Computed values

elementary step Ru(acac)2(CO)₂(ads) → Ru(acac)(CO)₂(ads) + acac(ads) on Si-precovered Ru(0001) (12.6 Si/nm²), 1.59 nm² cell, acac: acetylacetonate | harmonic transition-state theory on RPBE//rev-vdW-DF2 (remark: the surface itself rearranges; an adsorbed state may be short-lived; the layer has a lower arrangement that the search missed; the search may have missed a lower arrangement of the layer; the path may rise further; only an estimate, as no saddle converged; may be too fast, as any rise to the separated fragments isn't counted; the reactant is unbound in this method, so this means little) | 200 °C forward rate constant, log10(k/s⁻¹) -5.9 | 300 °C forward rate constant, log10(k/s⁻¹) -2.7 | 400 °C forward rate constant, log10(k/s⁻¹) -0.5